{"compound": "AlN", "system": "aluminum–nitrogen divacancy (v_Al–v_N), lowest formation energy configuration for each q", "method": "HSE06", "remark": "not checked against measurements", "acceptor ionization energy (−1/0) [eV]": 2.32, "dε(0/-1)/dP, referenced to the VBM [meV/GPa]": -24, "pressure coefficient of the depth of the (0/-1) charge transition level below the conduction band edge [meV/GPa]": 68}
{"compound": "amorphous oxide with a metal composition of In:Ga:Zn = 2:1:1", "system": "Zn atom (bonded to 5 O; to 4 O without the defect; 3.50 Å from the defect) at an O vacancy (charge 0; the missing O was bonded to 4 In; nearest metals In at 1.9 Å, In at 2.2 Å, In at 2.6 Å, In at 2.7 Å and Zn at 3.2 Å)", "method": "HSE06 on r2SCAN geometries", "remark": "such values missed their lab check; a learned potential made the glass; the sign means little, as η is near 1", "⁶⁷Zn quadrupolar coupling constant C_Q [MHz]": -27.2}
{"compound": "Rh", "space_group": "Fm-3m", "system": "free-standing 1.1 nm thick (111) film, 5 atomic layers, with 8 Cl atoms/nm² adsorbed in an ordered layer on the top face, 300 K, current along [1-21]", "method": "RPBE on rescaled r2SCAN geometries", "remark": "not checked against measurements; the adsorbed atoms are so close that they probably repel and overlap; for the clean film: functionals differ widely on its moments", "G_bal/G_bal,clean along the same crystal direction": 0.850}
{"compound": "fluorinated monoclinic HfO2(-111) with a surface F density of 18.3 × 10¹⁴ cm⁻²", "system": "C atom (bonded to 3 H and C; one of 2 alike) of intact adsorbed iPrOH, areal coverage of 0.76 per square nanometer", "method": "r2SCAN+rVV10", "remark": "the surface is metastable, as it has a lower form; a bond of the surface opens", "internuclear distance of the carbon-hydrogen bond [Å]": 1.09, "length of the C–C bond [Å]": 1.51, "vertical offset Δz from the highest non-H atom of the pre-adsorption surface [Å]": 2.2}
{"compound": "surface step CH3C(C)CHC(CH3)CHO* + O* → CH3C(C)CC(CH3)CHO* + OH* on the (10-11) face of ruthenium", "method": "harmonic transition-state theory on r2SCAN+rVV10//rev-vdW-DF2", "remark": "the same calculation in rev-vdW-DF2 missed its lab check on barriers", "log10 of the site-normalized forward rate constant in s⁻¹ at unit coverages, 200 °C": -6.5, "log10 of the site-normalized forward rate constant in s⁻¹ at unit coverages, 300 °C": -2.8, "log10 of the site-normalized forward rate constant in s⁻¹ at unit coverages, 400 °C": -0.2, "log10(k_rev/s⁻¹) at 300 °C, per site at unit coverages": -1.6}
{"compound": "CH2CNH(ads) on CoSi2(111) with Si termination", "method": "rev-vdW-DF2", "remark": "this method missed its lab check on binding energies", "adsorption free energy in the harmonic approximation at 200 °C and 10 Pa [eV]": -0.76, "adsorption free energy in the harmonic approximation at 300 °C and 10 Pa [eV]": -0.47, "adsorption free energy in the harmonic approximation at 400 °C and 10 Pa [eV]": -0.19}
{"compound": "CuAl2", "space_group": "I4/mcm, tetragonal", "system": "Al interstitial (Al_i), non-split, open-site interstitial, lowest E_f of those found", "method": "r2SCAN + dilute-defect thermodynamics with r2SCAN vibrations", "remark": "not checked against measurements", "base-10 logarithm of the equilibrium number of defects per lattice site at 400 °C in the stoichiometric compound": -14.6, "log10 of the equilibrium defect concentration per lattice site at 400 °C with 0.2 at.% excess Al": -14.0, "log10 of the equilibrium defect concentration per lattice site at 400 °C with 0.2 at.% excess Cu": -15.3}
{"compound": "bare Co(0001)", "system": "reaction MoO2Br2 → MoO2Br* + Br*, 0.84 nm² cell", "method": "RPBE//r2SCAN+rVV10", "remark": "r2SCAN+rVV10 missed its lab check on barriers", "transition-state energy relative to the separated reactants [eV]": -0.75}